DFT results

Ziman's formula (on r2SCAN's electron-phonon coupling, with PBEsol's spin-orbit correction) gives Y2PPo (I4_1/amd, #141) (spin-orbit: if heavy) a phonon-limited TCR at room temperature (r2SCAN, including any SOC correction) of 0.348 % per K.

Ziman's formula (on r2SCAN's electron-phonon coupling, with PBEsol's spin-orbit correction) gives TaMo4 (I4/mmm, #139) a phonon-limited TCR at room temperature (r2SCAN, including any SOC correction) of 0.381 % per K.

Ziman's formula (on r2SCAN's electron-phonon coupling, with PBEsol's spin-orbit correction) gives CaTa2Ru3 (P-3m1, #164) (spin-orbit: if heavy) a phonon-limited TCR at room temperature (r2SCAN, including any SOC correction) of 0.361 % per K.

Ziman's formula (on r2SCAN's electron-phonon coupling, with PBEsol's spin-orbit correction) predicts that CaRhSn2 (Cmcm) has a phonon-limited TCR at room temperature (r2SCAN, including any SOC correction) of 0.351 % per K.

Ziman's formula (on r2SCAN's electron-phonon coupling, with PBEsol's spin-orbit correction) predicts that La2Pd6Sb (R-3m, #166) (spin-orbit: if heavy) has a phonon-limited TCR at room temperature (r2SCAN, including any SOC correction) of 0.343 % per K.

Ziman's formula (on r2SCAN's electron-phonon coupling, with PBEsol's spin-orbit correction) predicts that ε-Cu3Sn (Pmmn) has a phonon-limited TCR at room temperature (r2SCAN, including any SOC correction) of 0.350 % per K.

Ziman's formula (on r2SCAN's electron-phonon coupling, with PBEsol's spin-orbit correction) predicts that Hf6ON2 (P-31m, #162) has a phonon-limited TCR at room temperature (r2SCAN, including any SOC correction) of 0.396 % per K.

Ziman's formula (on r2SCAN's electron-phonon coupling, with PBEsol's spin-orbit correction) predicts that Ta3Mo5 (Immm) has a phonon-limited TCR at room temperature (r2SCAN, including any SOC correction) of 0.376 % per K.

Ziman's formula (on r2SCAN's electron-phonon coupling, with PBEsol's spin-orbit correction) predicts that Hf3SiC (Cmcm, #63) has a phonon-limited TCR at room temperature (r2SCAN, including any SOC correction) of 0.391 % per K.

Ziman's formula (on r2SCAN's electron-phonon coupling, with PBEsol's spin-orbit correction) predicts that ZrReSi (P-62m, #189) has a phonon-limited TCR at room temperature (r2SCAN, including any SOC correction) of 0.392 % per K.

Ziman's formula (on r2SCAN's electron-phonon coupling, with PBEsol's spin-orbit correction) predicts that Zr2Be2Hg (Cmmm, #65) (spin-orbit: if heavy) has a phonon-limited TCR at room temperature (r2SCAN, including any SOC correction) of 0.383 % per K.

Ziman's formula (on r2SCAN's electron-phonon coupling, with PBEsol's spin-orbit correction) predicts that NiIrP (F-43m, #216) has a phonon-limited TCR at room temperature (r2SCAN, including any SOC correction) of 0.378 % per K.

Ziman's formula (on r2SCAN's electron-phonon coupling, with PBEsol's spin-orbit correction) gives HfTi3N4 (Pm-3m, #221) a phonon-limited TCR at room temperature (r2SCAN, including any SOC correction) of 0.410 % per K.

Ziman's formula (on r2SCAN's electron-phonon coupling, with PBEsol's spin-orbit correction) gives LaThN2 (R-3m) a phonon-limited TCR at room temperature (r2SCAN, including any SOC correction) of 0.407 % per K.

Ziman's formula (on r2SCAN's electron-phonon coupling, with PBEsol's spin-orbit correction) predicts that Au3Cd (Pm-3m, #221) has a phonon-limited TCR at room temperature (r2SCAN, including any SOC correction) of 0.338 % per K.

Ziman's formula (on r2SCAN's electron-phonon coupling, with PBEsol's spin-orbit correction) predicts that Y3PtAg2 (P-3m1, #164) has a phonon-limited TCR at room temperature (r2SCAN, including any SOC correction) of 0.344 % per K.

Ziman's formula (on r2SCAN's electron-phonon coupling, with PBEsol's spin-orbit correction) predicts that ReOs3Si4 (R3, #146) has a phonon-limited TCR at room temperature (r2SCAN, including any SOC correction) of 0.377 % per K.

Ziman's formula (on r2SCAN's electron-phonon coupling, with PBEsol's spin-orbit correction) gives Sc6OsSb2 (P-62m) a phonon-limited TCR at room temperature (r2SCAN, including any SOC correction) of 0.350 % per K.

Ziman's formula (on r2SCAN's electron-phonon coupling, with PBEsol's spin-orbit correction) gives HfNb2C3 (I4/mmm, #139) (spin-orbit: if heavy) a phonon-limited TCR at room temperature (r2SCAN, including any SOC correction) of 0.401 % per K.

Ziman's formula (on r2SCAN's electron-phonon coupling, with PBEsol's spin-orbit correction) predicts that Hf3TiN4 (R-3m, #166) has a phonon-limited TCR at room temperature (r2SCAN, including any SOC correction) of 0.406 % per K.

Ziman's formula (on r2SCAN's electron-phonon coupling, with PBEsol's spin-orbit correction) predicts that Sc3CBi (Pm-3m, #221) has a phonon-limited TCR at room temperature (r2SCAN, including any SOC correction) of 0.377 % per K.

Ziman's formula (on r2SCAN's electron-phonon coupling, with PBEsol's spin-orbit correction) predicts that Sc2Mg3Os (P4/mmm) has a phonon-limited TCR at room temperature (r2SCAN, including any SOC correction) of 0.376 % per K.

Ziman's formula (on r2SCAN's electron-phonon coupling, with PBEsol's spin-orbit correction) gives MgAg6Sn (P4/mmm, #123) a phonon-limited TCR at room temperature (r2SCAN, including any SOC correction) of 0.344 % per K.

Ziman's formula (on r2SCAN's electron-phonon coupling, with PBEsol's spin-orbit correction) gives Zr4Ir (I4/m, #87) a phonon-limited TCR at room temperature (r2SCAN, including any SOC correction) of 0.350 % per K.